Crystal, Symmetry, Case, Method, Remark, Calculated VBM–CBM gap [eV]
Pb3Sn2S3Se2, R3m, at 0.5 GPa, r2SCAN, "doubtful: the cells may differ in a second way, such as a distortion that only some of them made, so their differences needn't come from the stated change", 0.21
As1 Bi1 La2, R-3m, -, revTPSS, -, 0.00
Ba1 Ca4 Cd1, P4/mmm, +1.5% (001) biaxial strain, r2SCAN+D3(BJ)+SOC, -, 0.00
Au2 Cs1 K3 Sb2, Pm, at the lattice parameters of CsK3Au2As2, r2SCAN50, -, 3.45
Sc3HfAl2C2, P3m1, on the lattice of Sc3HfSn2C2, HSE06, -, 0.00
gamma-H4NBr, -, -, B3LYP, "doubtful: the step to a band edge, which was taken from another method's bands, may not hold here", 5.89
Ga3 N1 P2, Imm2, +0.8% (001) biaxial strain, B1WC, -, 1.22
InAl3P4, P-4m2, at 0.5 GPa, GW (G0W0 from HSE06), -, 2.52